DFT results

Task: estimate the HSE06 on r²SCAN geometries result for a Ga atom (bonded to 4 O; 3.40 Å from the defect) at an O vacancy holding one H (charge -1; as H on metal; the missing O was bonded to 3 In and 1 Ga; nearest metals Ga at 1.6 Å, In at 2.3 Å, In at 2.6 Å, In at 3.0 Å and In at 3.6 Å) in amorphous In-Ga oxide (In:Ga = 3:1) (remark: such values missed their lab check; a learned potential made the glass; it may ionize in a larger cell; metals trap two of the electrons, and in HSE06 such forms are almost never as stable as charge +1).
Answer: ⁷¹Ga quadrupole coupling constant (C_Q) 11.4 MHz

Task: estimate the DFT (r2SCAN) result for a Ga atom (neighbours O at 1.81, 1.89, 2.01 and 2.15 Å; H at 1.67 Å; nearest metal Zn at 3.11 Å; 1.67 Å from the defect) at an O vacancy holding one H (charge -1; as H on metal; the missing O was bonded to 1 In and 2 Ga; nearest metals Ga at 1.7 Å, Ga at 1.8 Å, In at 2.5 Å, Ga at 3.4 Å and Zn at 3.4 Å) in amorphous phase of InGaZnO4 (270 K/ps quench) (remark: such values missed their lab check; a learned potential made the glass; metals trap two of the electrons, and in HSE06 such forms are almost never as stable as charge +1; includes a lasting rearrangement of the glass).
Answer: ⁷¹Ga quadrupole coupling constant (C_Q) -22.2 MHz and quadrupole asymmetry parameter η 0.19

Task: estimate the DFT (r2SCAN) result for a Ga atom (bonded to 4 O; to 5 O without the defect; 2.36 Å from the defect) at an O vacancy (charge +2; the missing O was bonded to 1 In and 2 Ga; nearest metals Ga at 2.2 Å, In at 2.3 Å, Ga at 2.4 Å, Ga at 3.4 Å and Zn at 3.5 Å) in a-In–Ga–Zn–O with cation ratio In:Ga:Zn = 2:3:1 (remark: such values missed their lab check; a learned potential made the glass).
Answer: ⁷¹Ga quadrupole coupling constant (C_Q) 8.4 MHz and quadrupole asymmetry parameter η 0.68

Task: estimate the LAK on r²SCAN geometries result for a Ga atom (with a share of the trapped electrons; neighbours O at 1.85, 1.93 and 1.98 Å; nearest metal Ga at 2.41 Å; 4.66 Å from the defect) at interstitial H (charge -1; as a hydroxyl; nearest metals Ga at 2.4 Å, Zn at 2.5 Å, Zn at 2.5 Å, In at 2.5 Å and Zn at 2.6 Å) in amorphous In-Ga-Zn oxide (In:Ga:Zn = 2:1:3) (remark: such values missed their lab check; a learned potential made the glass; it may ionize in a larger cell; metals trap two of the electrons, and in HSE06 such forms are almost never as stable as charge +1; includes a lasting rearrangement of the glass).
Answer: ⁷¹Ga quadrupole coupling constant (C_Q) -34.0 MHz and quadrupole asymmetry parameter η 0.33

Q: What does DFT (r2SCAN) give for a Ga atom (bonded to 4 O; 3.02 Å from the defect) at interstitial H (charge -1; as a hydroxyl; nearest metals Ga at 2.4 Å, Zn at 2.4 Å, Ga at 2.7 Å, Ga at 2.9 Å and Ga at 2.9 Å) in amorphous gallium zinc oxide with an atomic Ga:Zn ratio of 2:1 (remark: such values missed their lab check; a learned potential made the glass; metals trap two of the electrons, and in HSE06 such forms are almost never as stable as charge +1; includes a lasting rearrangement of the glass)?
A: The ⁷¹Ga quadrupole coupling constant (C_Q) is 10.7 MHz and the quadrupole asymmetry parameter η is 0.79.

Task: estimate the HSE06 on r²SCAN geometries result for a Ga atom (bonded to 4 O; 3.73 Å from the defect) at an O vacancy holding two H (charge 0; as two H on metals; the missing O was bonded to 1 In, 2 Ga and 1 Zn; nearest metals Zn at 1.9 Å, Ga at 2.0 Å, In at 2.2 Å, Ga at 3.0 Å and Ga at 3.2 Å) in a-In–Ga–Zn–O with cation ratio In:Ga:Zn = 1:2:1 (remark: such values missed their lab check; a learned potential made the glass; includes a lasting rearrangement of the glass).
Answer: ⁷¹Ga quadrupole coupling constant (C_Q) 40.1 MHz

Q: What does DFT (r2SCAN) give for a Ga atom (bonded to 4 O; 3.78 Å from the defect) at interstitial H (charge -1; as a hydroxyl; nearest metals Ga at 2.4 Å, Ga at 2.7 Å, Ga at 2.8 Å, Ga at 2.9 Å and Ga at 3.1 Å) in amorphous-phase Ga2O3 (remark: such values missed their lab check; a learned potential made the glass; metals trap two of the electrons, and in HSE06 such forms are almost never as stable as charge +1)?
A: The ⁷¹Ga quadrupole coupling constant (C_Q) is -12.2 MHz and the quadrupole asymmetry parameter η is 0.56.

Q: What does HSE06 on r²SCAN geometries give for a Ga atom (bonded to 5 O; 2.35 Å from the defect) at interstitial H (charge -1; as a hydroxyl; nearest metals Ga at 2.3 Å, Zn at 2.5 Å, Ga at 2.6 Å, In at 2.8 Å and In at 2.8 Å) in a-In–Ga–Zn–O with cation ratio In:Ga:Zn = 3:2:1 (remark: such values missed their lab check; a learned potential made the glass; metals trap two of the electrons, and in HSE06 such forms are almost never as stable as charge +1; includes a lasting rearrangement of the glass)?
A: The ⁷¹Ga quadrupole coupling constant (C_Q) is -4.7 MHz.

Q: What does DFT (r2SCAN) give for a Ga atom (bonded to 4 O; 3.88 Å from the defect) at an O vacancy holding one H (charge -1; as H on metal; the missing O was bonded to 1 In and 2 Ga; nearest metals Ga at 1.9 Å, In at 2.0 Å, Ga at 2.4 Å, Ga at 3.4 Å and Ga at 3.6 Å) in amorphous In-Ga oxide (In:Ga = 1:5) (remark: such values missed their lab check; a learned potential made the glass; metals trap two of the electrons, and in HSE06 such forms are almost never as stable as charge +1)?
A: The ⁷¹Ga quadrupole coupling constant (C_Q) is 25.9 MHz and the quadrupole asymmetry parameter η is 0.65.

Task: estimate the HSE06 on r²SCAN geometries result for a Ga atom (bonded to 4 O at 1.79 to 1.93 Å) in a-In–Ga–Zn–O with cation ratio In:Ga:Zn = 1:3:2 (defect-free, quenched sample 3) (remark: such values missed their lab check; a learned potential made the glass).
Answer: ⁷¹Ga quadrupole coupling constant (C_Q) -22.9 MHz

Task: estimate the r²SCAN with semicore states result for a Ga atom (bonded to 4 O at 1.80 to 1.90 Å) in a-In–Ga–Zn–O with cation ratio In:Ga:Zn = 2:2:1 (defect-free, quenched sample 4) (remark: such values missed their lab check; a learned potential made the glass).
Answer: ⁷¹Ga quadrupole coupling constant (C_Q) 14.1 MHz

Task: estimate the HSE06 on r²SCAN geometries result for a Ga atom (with a share of the trapped electrons; neighbours O at 1.95, 1.97, 1.99 and 2.17 Å; nearest metal Ga at 2.48 Å; 2.61 Å from the defect) at interstitial H (charge -1; as a hydroxyl; nearest metals Ga at 2.3 Å, Zn at 2.4 Å, Ga at 2.5 Å, Ga at 2.6 Å and Ga at 2.7 Å) in amorphous gallium zinc oxide with an atomic Ga:Zn ratio of 5:1 (remark: such values missed their lab check; a learned potential made the glass; metals trap two of the electrons, and in HSE06 such forms are almost never as stable as charge +1; includes a lasting rearrangement of the glass).
Answer: ⁷¹Ga quadrupole coupling constant (C_Q) 32.9 MHz and quadrupole asymmetry parameter η 0.79

Q: What does DFT (r2SCAN) give for a Ga atom (bonded to 4 O; 3.90 Å from the defect) at an O vacancy (charge +2; the missing O was bonded to 3 In and 1 Zn; nearest metals In at 2.1 Å, In at 2.4 Å, Zn at 2.5 Å, In at 2.8 Å and Zn at 3.1 Å) in a-In–Ga–Zn–O with cation ratio In:Ga:Zn = 2:1:1 (remark: such values missed their lab check; a learned potential made the glass; includes a lasting rearrangement of the glass)?
A: The ⁷¹Ga quadrupole coupling constant (C_Q) is 14.9 MHz and the quadrupole asymmetry parameter η is 0.34.

Task: estimate the DFT (r2SCAN) result for a Ga atom (bonded to 5 O; 3.18 Å from the defect) at interstitial H (charge +1; as a hydroxyl; nearest metals Ga at 2.4 Å, In at 2.6 Å, In at 2.6 Å, In at 2.9 Å and Ga at 3.2 Å) in a-In–Ga–Zn–O with cation ratio In:Ga:Zn = 4:1:1 (remark: such values missed their lab check; a learned potential made the glass).
Answer: ⁷¹Ga quadrupole coupling constant (C_Q) -10.4 MHz and quadrupole asymmetry parameter η 0.39

Task: estimate the LAK on r²SCAN geometries result for a Ga atom (bonded to 4 O at 1.81 to 1.88 Å) (the higher in coupling of 2 such) in amorphous indium gallium oxide with an atomic In:Ga ratio of 2:1 (defect-free, quenched sample 2) (remark: such values missed their lab check; a learned potential made the glass).
Answer: ⁷¹Ga quadrupole coupling constant (C_Q) 30.4 MHz

Q: What does HSE06 on r²SCAN geometries give for a Ga atom (bonded to 4 O at 1.81 to 1.87 Å) (the higher in coupling of 2 such) in amorphous In-Ga-Zn oxide (In:Ga:Zn = 1:1:4) (defect-free, quenched sample 3) (remark: such values missed their lab check; a learned potential made the glass)?
A: The ⁷¹Ga quadrupole coupling constant (C_Q) is -10.3 MHz.

Q: What does LAK on r²SCAN geometries give for a Ga atom (bonded to 6 O at 1.86 to 2.24 Å) in amorphous In-Ga oxide (In:Ga = 1:2) (defect-free, quenched sample 1) (remark: such values missed their lab check; a learned potential made the glass)?
A: The ⁷¹Ga quadrupole coupling constant (C_Q) is -27.0 MHz.

Q: What does LAK on r²SCAN geometries give for a Ga atom (with a share of the trapped electrons; neighbours O at 1.84, 1.86 and 1.91 Å; nearest metal Ga at 2.59 Å; 1.44 Å from the defect) at an O vacancy (charge 0; the missing O was bonded to 2 Ga and 1 Zn; nearest metals Ga at 1.4 Å, Ga at 1.6 Å, Zn at 1.7 Å, Zn at 3.3 Å and Zn at 3.4 Å) in amorphous gallium zinc oxide with an atomic Ga:Zn ratio of 1:5 (remark: such values missed their lab check; a learned potential made the glass)?
A: The ⁷¹Ga quadrupole coupling constant (C_Q) is 16.3 MHz and the quadrupole asymmetry parameter η is 0.43.

Q: What does DFT (r2SCAN) give for a Ga atom (bonded to 4 O; 3.94 Å from the defect) at an O vacancy holding one H (charge -1; as H on metal; the missing O was bonded to 2 In and 2 Zn; nearest metals Zn at 2.0 Å, Zn at 2.1 Å, In at 2.1 Å, In at 2.3 Å and In at 3.7 Å) in amorphous In-Ga-Zn oxide (In:Ga:Zn = 5:1:6) (remark: such values missed their lab check; a learned potential made the glass; metals trap two of the electrons, and in HSE06 such forms are almost never as stable as charge +1; includes a lasting rearrangement of the glass)?
A: The ⁷¹Ga quadrupole coupling constant (C_Q) is 13.2 MHz and the quadrupole asymmetry parameter η is 0.43.

Task: estimate the LAK on r²SCAN geometries result for a Ga atom (bonded to 4 O; 3.78 Å from the defect) at interstitial H (charge +1; as a hydroxyl; nearest metals In at 2.7 Å, Ga at 2.7 Å, In at 2.7 Å, Ga at 2.8 Å and In at 2.9 Å) in amorphous indium gallium oxide with an atomic In:Ga ratio of 1:1 (remark: such values missed their lab check; a learned potential made the glass; includes a lasting rearrangement of the glass).
Answer: ⁷¹Ga quadrupole coupling constant (C_Q) 8.0 MHz

Q: What does LAK on r²SCAN geometries give for a Ga atom (bonded to 5 O; 3.73 Å from the defect) at an O vacancy (charge 0; the missing O was bonded to 1 Ga and 3 Zn; nearest metals Ga at 1.6 Å, Zn at 1.8 Å, Zn at 2.5 Å, Zn at 2.7 Å and Ga at 3.6 Å) in amorphous Ga-Zn oxide (Ga:Zn = 1:1) (remark: such values missed their lab check; a learned potential made the glass)?
A: The ⁷¹Ga quadrupole coupling constant (C_Q) is 13.7 MHz.

Task: estimate the HSE06 on r²SCAN geometries result for a Ga atom (bonded to 5 O; 2.43 Å from the defect) at interstitial H (charge -1; as a hydroxyl; nearest metals Ga at 2.4 Å, Zn at 2.5 Å, Zn at 2.5 Å, Zn at 2.6 Å and Zn at 3.0 Å) in amorphous gallium zinc oxide with an atomic Ga:Zn ratio of 1:2 (remark: such values missed their lab check; a learned potential made the glass; it may ionize in a larger cell; metals trap two of the electrons, and in HSE06 such forms are almost never as stable as charge +1).
Answer: ⁷¹Ga quadrupole coupling constant (C_Q) -28.0 MHz

Task: estimate the LAK on r²SCAN geometries result for a Ga atom (bonded to 4 O; 3.26 Å from the defect) at interstitial H (charge -1; as a hydroxyl; nearest metals Ga at 2.4 Å, Zn at 2.5 Å, Zn at 2.5 Å, Ga at 2.8 Å and In at 3.0 Å) in a-In–Ga–Zn–O with cation ratio In:Ga:Zn = 1:4:1 (remark: such values missed their lab check; a learned potential made the glass; it may ionize in a larger cell; metals trap two of the electrons, and in HSE06 such forms are almost never as stable as charge +1).
Answer: ⁷¹Ga quadrupole coupling constant (C_Q) 24.4 MHz

Task: estimate the HSE06 on r²SCAN geometries result for a Ga atom (bonded to 5 O; 3.00 Å from the defect) at interstitial H (charge -1; as a hydroxyl; nearest metals In at 2.7 Å, In at 2.7 Å, In at 2.9 Å, In at 3.0 Å and Ga at 3.0 Å) in a-In–Ga–Zn–O with cation ratio In:Ga:Zn = 3:1:1 (remark: such values missed their lab check; a learned potential made the glass; metals trap two of the electrons, and in HSE06 such forms are almost never as stable as charge +1).
Answer: ⁷¹Ga quadrupole coupling constant (C_Q) -7.3 MHz

Task: estimate the DFT (r2SCAN) result for a Ga atom (bonded to 4 O; 4.00 Å from the defect) at an O vacancy holding two H (charge 0; as two H on metals; the missing O was bonded to 3 In and 1 Zn; nearest metals In at 2.1 Å, Zn at 2.3 Å, In at 2.5 Å, In at 2.6 Å and Zn at 3.4 Å) in a-In–Ga–Zn–O with cation ratio In:Ga:Zn = 1:1:2 (remark: such values missed their lab check; a learned potential made the glass; includes a lasting rearrangement of the glass).
Answer: ⁷¹Ga quadrupole coupling constant (C_Q) 15.2 MHz and quadrupole asymmetry parameter η 0.11

Task: estimate the DFT (r2SCAN) result for a Ga atom (bonded to 5 O; to 4 O without the defect; 2.99 Å from the defect) at an O vacancy (charge +2; the missing O was bonded to 2 In and 1 Ga; nearest metals In at 2.2 Å, In at 2.5 Å, Ga at 3.0 Å, Ga at 3.1 Å and In at 3.3 Å) in amorphous In-Ga-Zn oxide (In:Ga:Zn = 3:1:2) (remark: such values missed their lab check; a learned potential made the glass; includes a lasting rearrangement of the glass).
Answer: ⁷¹Ga quadrupole coupling constant (C_Q) 13.5 MHz and quadrupole asymmetry parameter η 0.30

Task: estimate the LAK on r²SCAN geometries result for a Ga atom (bonded to 4 O; 3.57 Å from the defect) at an O vacancy holding one H (charge +1; as H on metal; the missing O was bonded to 1 In, 1 Ga and 2 Zn; nearest metals Ga at 1.9 Å, Zn at 2.0 Å, Zn at 2.4 Å, In at 2.8 Å and Zn at 3.6 Å) in a-In–Ga–Zn–O with cation ratio In:Ga:Zn = 1:3:6 (remark: such values missed their lab check; a learned potential made the glass).
Answer: ⁷¹Ga quadrupole coupling constant (C_Q) 22.8 MHz